DFT results

| Crystal | System | Functional | Remark | out-of-plane IR intensity per cell [km/mol] |
|---|---|---|---|---|
| Si(110) slab with H atoms on the remaining surface sites | band of the antisymmetric Sn-H stretch of SnH3 bonded to Si (one mode per cell) at the reacting site after the step SnH4(g) → SnH3* + H* (at two bonded surface atoms (bare Si and bare Si)), 1.3 nm² cell | DFT-PBEsol | not checked against measurements; the product may have lower forms | 0.0 |